Simulation summary

Formula & Symmetry & Method & Formation energy from the elements [eV/atom] \\
\hline
BiIn3S6 & P21/m & DFT (r2SCAN) & -0.66 \\
La2Pd3Zn6 & P-62m & DFT (PBEsol) & -0.48 \\